crystal  system  functional  remark  electronic reaction energy [eV]  reaction free energy with each gas at 1 bar (200 °C) [eV]  reaction free energy with each gas at 1 bar (300 °C) [eV]  reaction free energy with each gas at 1 bar (400 °C) [eV]
the reaction MoO2Br2(g) + 5 Si2Cl6(g) + 2 H2(g) → MoSi2(s) + 1/2 SiBr4(g) + 15/2 SiCl4(g) + 2 H2O(g)  -  RPBE//rev-vdW-DF2  this method missed its lab check, putting depositions too far uphill  -2.40  -3.09  -3.26  -3.43
reaction Ru(Me-amd)2(CO)2(g) + 10/3 O3(g) → Ru(s) + 6 CO2(g) + 4 HCN(g) + 7 H2(g)  Me-amd: N,N'-dimethylacetamidinate  optB88-vdW//rev-vdW-DF2  this method missed its lab check, putting depositions too far uphill  -17.46  -26.94  -28.59  -30.25